First-principles data

We ran r²SCAN on scandium iridium aluminum silicide (Sc2Ir4AlSi3) in No. 115 and found that its plasma frequency ω_p is 3.82 eV, its rms Fermi velocity ⟨v_F²⟩^(1/2) is 3.70 ×10⁵ m/s, its resistivity–mean free path product (ρλ) is 14.0 ×10⁻¹⁶ Ω m², its lowest Drude plasma frequency is 3.03 eV, its ħω_p (max) is 4.16 eV and its electrical resistivity times electron mean free path (ρ·λ) for transport along the best axis is 12.5 ×10⁻¹⁶ Ω m².
When Mn2GaSe4 in Fd-3m is calculated with r²SCAN, the ΔH_f is -0.77 eV atom⁻¹.